Calculated properties

Formula & Space group & Case & Theory & Remark & Distance from the Zn atom to its nearest neighbour, N (charge +1) [Å] & Displacement of the Zn atom from the lattice site (charge +1) [Å] & Distance from the Zn atom to its nearest neighbour, N (charge -1) [Å] & Displacement of the Zn atom from the lattice site (charge -1) [Å] \\
\hline
BN & F-43m & Zn on B's site & DD-RSH-CAM & this charge state isn't settled & 1.80 & 0.03 & 1.82 & 0.00 \\